Calculations on Na5Li3 (space group Im-3m) with r2SCAN yield a DOS near EF (about ±0.4 eV) of 0.434 states/eV per atom and a mixing energy relative to Na and Li in the Im-3m structure of 44.07 meV per atom.